Computed values

formula; system; theory; remark; result
a-Al2O3 functionalized with OH at 7.2 groups/nm²; "F atom (in C2F3O2; bonded to C; one of 3 alike) of reacted CF3COOH (split into C2F3O2 (on Al) and H (on O)), surface coverage 0.90 nm⁻²"; r2SCAN ΔSCF on r2SCAN+rVV10 geometries; "not checked against measurements; one small patch, and a learned potential made the glass; the surface is metastable, as it has a lower form; other products may be lower"; "F 1s core-level shift (CLS) from the line of F bound to C in gas-phase CF3COOH -1.06 eV; F 1s CLS in the initial-state approximation, relative to F bonded to C in isolated CF3COOH molecules -0.32 eV; F 1s final-state shift (screening part only) vs. C-bonded F in CF3COOH(g) -0.74 eV"
(101) face of alpha-cristobalite SiO2 with 2.4 O-bound trimethylsilyl groups and 2.4 OH groups per square nanometre; "F atom (in F2N; bonded to N; one of 2 alike) of reacted NF3 (split into CH3F2N (with CH3 from the slab, with no bond to the surface) and F (on Si)), surface coverage 0.61 nm⁻²"; PBEsol ΔSCF on r2SCAN+rVV10 geometries; "not checked against measurements; one of several forms of this termination; other products may be lower"; F 1s core-level shift (CLS) from the line of F bound to N in gas-phase NF3 -3.21 eV
a-HfO2 functionalized with OH at 6.7 groups/nm²; F atom (bonded to Cl, and to Hf of the surface) of intact adsorbed ClF3, surface coverage 0.84 nm⁻²; PBEsol ΔSCF on r2SCAN+rVV10 geometries; "not checked against measurements; one small patch, and a learned potential made the glass; at best metastable, as a reacted form is lower; less sure, as electrons probably drifted into a level that the hole pulls down"; shift in fluorine 1s binding energy from that of fluorine bonded to chlorine at a distance of 1.71 Å in ClF3 vapour -3.36 eV